DFT results

When a (110)-oriented SnGa₂CdAs₄ surface (I4̄2m, tetragonal) (a half-occupied layer of Ga₂As₂ termination above CdSnAs₂, from the bulk band edges) is calculated with DFT-HSE06, the EA is 4.02 eV.
When Sb on Te's site in Ca3TeO6 (P21/c) is calculated with DFT-HSE06 (remark: further charges may be stable), the donor level (+/0) above E_v is 0.75 eV, the donor level (+/0) below E_c is 4.70 eV, the acceptor level (0/-) above E_v is 0.89 eV and the acceptor level (0/-) below E_c is 4.56 eV.
We ran DFT-r2SCAN on a (100)-oriented Be₁₃Tm surface (Fm3̄c, cubic) (a half-occupied layer of Tm termination above 2 Be) and found that its γ_surf is 2.36 J/m2.
We ran DFT-r2SCAN on Bi₂Se₃O₉ (P2₁/c, monoclinic) and found that its nearest-neighbour bond length d(Se–O) is 1.70 angstrom and its nearest-neighbour bond length d(Bi–O) is 2.25 angstrom.
When antisite bismuth on the fluorine sublattice in BiMgBaF (P4/nmm, tetragonal) is calculated with r²SCAN+rVV10 with HSE06 band edges, the double donor level (2+/+) above E_v is 0.45 eV, the double donor level (2+/+) below E_c is 1.05 eV, the donor level (+/0) above E_v is 0.58 eV, the donor level (+/0) below E_c is 0.92 eV, the acceptor level (0/-) above E_v is 1.15 eV and the acceptor level (0/-) below E_c is 0.35 eV.
When a missing oxygen atom in VOF₃ (P2₁/c, monoclinic) is calculated with DFT-HSE06 (remark: further charges may be stable), the double donor level (2+/+) above E_v is 0.55 eV, the double donor level (2+/+) below E_c is 4.85 eV, the donor level (+/0) above E_v is 3.36 eV and the donor level (+/0) below E_c is 2.04 eV.
We ran DD-RSH-CAM on O vacancy in PbTeO3 (P41) (site 4a at 0.12 0.48 0.6) and found that its transition level (2+/0) above E_v is 2.82 eV, its transition level (2+/0) below E_c is 1.77 eV, its transition level (0/2-) above E_v is 3.56 eV and its transition level (0/2-) below E_c is 1.03 eV.
We ran r²SCAN+rVV10 with HSE06 band edges on orthorhombic SiP₂ (Pbam, orthorhombic) and found that its p-type pinning level above the valence band edge is 0.18 eV and its depth of the n-type pinning level below E_C is -0.66 eV.
When a (010)-oriented Ag₂SO₃ surface (P2₁/c, monoclinic) (Ag termination above Ag and O, from the bulk band edges) is calculated with DFT-HSE06, the EA is 2.24 eV.
We ran r²SCAN with HSE06 band edges on sulfur replacing oxygen in Sr₄O₄Se₃ (Pm, monoclinic) (at (0.67, 0.5, 0.33) on the 1b Wyckoff position) and found that its full width at half maximum of the emission band at room temperature for electron capture at charge +1 is 0.53 eV.
When the (114) surface of Hf3ZrO8 (I-42m) (ending in half a plane of O over half a plane of O and 2 Hf, from the bulk band edges) is calculated with DFT-r2SCAN, the ionization energy is 8.32 eV.
When RuY₆O₁₂ (R3̄, rhombohedral) is calculated with DFT-r2SCAN, the total magnetic moment per atom is 0.11 Bohr magnetons per atom.
We ran DFT-r2SCAN on N on O's site next to a vacancy of O in MgO (Fm-3m) (remark: N_O–v_O(+5) may not be converged) and found that its transition level (5+/2+) above E_v is -0.82 eV.
We ran r²SCAN with HSE06 band edges on a missing vanadium atom in VCu₃Te₃S (R3m, rhombohedral) (remark: further charges may be stable) and found that its unpaired electron count at charge -1 is 2 and its unpaired electron count at charge -2 is 1.
When chlorine replacing oxygen in Ge₃O₄ (P4₂/mbc, tetragonal) (Wyckoff position 8g (0.33, 0.83, 0.25)) is calculated with r²SCAN with HSE06 band edges, the donor level (+/0) above E_v is 2.21 eV, the donor level (+/0) below E_c is 0.96 eV, the acceptor level (0/-) above E_v is 2.49 eV and the acceptor level (0/-) below E_c is 0.69 eV.
We ran r²SCAN with HSE06 band edges on O vacancy in Ba3MoO6 (C2/m) (site 4i at 0.3 0 0.2) (remark: further charges may be stable; The perfect crystal gains by a distortion that a defect or a carrier set off in another calculation, so it is probably unstable at 0 K, and these numbers are for the undistorted form) and found that its luminescence band width at room temperature for capture of a hole by the defect with charge +1 is 0.59 eV.
We ran r²SCAN+rVV10 on a (101)-oriented Ga₂GeTe surface (I4̄2d, tetragonal) (a half-occupied layer of Te termination above Ga) and found that its γ_avg is 0.87 J/m2 and its mean direction-averaged surface stress (tensile positive) is 0.9 N/m.
We ran r²SCAN+rVV10 on Bi2AlSe2BrCl4 (P-1) and found that its monolayer electron affinity is 6.19 eV, its monolayer thickness between outermost atomic centers is 13.66 angstrom, its layer-to-layer distance in the crystal is 10.36 angstrom and its shortest distance between atoms in adjacent layers is 3.41 angstrom.
We ran r²SCAN+rVV10 on the (001) face of mackinawite (FeS) (P4/nmm, tetragonal) (S termination above 2 Fe, from the bulk band edges) and found that its EA is 4.68 eV.
When Sc in dilute solid solution in Sb₈Te₉ (R3̄m, rhombohedral) is calculated with r²SCAN+rVV10 (remark: it replaces Sb), the enthalpy of solution at saturation is 0.12 eV and the solute misfit volume is -3.8 Å³ per solute atom.
When a (101)-oriented SnCdSb₂ surface (I4̄2d, tetragonal) (Sb termination above Cd, Sb and Sn and, on the other side, Cd termination above Sb and Sn) is calculated with r²SCAN+rVV10, the γ_avg is 0.62 J/m2 and the mean direction-averaged surface stress (tensile positive) is 1.1 N/m.
When Be on Ga's site next to a vacancy of Ga in CuAu-I ordered InGaAs2 (P-4m2) (an ordered alloy) is calculated with DFT-HSE06 (remark: Be_Ga–v_Ga(-1) can rearrange into a lower defect; Be_Ga–v_Ga can rearrange into a lower defect), the double acceptor level (-/2-) above E_v is 0.24 eV and the double acceptor level (-/2-) below E_c is 0.39 eV.
When silver replacing cadmium in wurtzite CdTe (P6₃mc, hexagonal) is calculated with r²SCAN+rVV10 with HSE06 band edges, the acceptor level (0/-) above E_v is 0.13 eV and the acceptor level (0/-) below E_c is 1.48 eV. In the lab, CdTe (F-43m) shows a defect level above the valence band of 107.5 meV (for Ag, acceptor, substitutional on Cd site, photoluminescence).
When a missing magnesium atom in olivine-type Mg₂SiS₄ (Wyckoff site 4c, atomic coordinates 0.23, 0.25, 0.49) is calculated with r²SCAN with HSE06 band edges (remark: further charges may be stable), the unpaired electron count at charge +2 is 0.00, the unpaired electron count at charge 0 is 0.00, the unpaired electron count at charge -1 is 1 and the unpaired electron count at charge -2 is 0.00.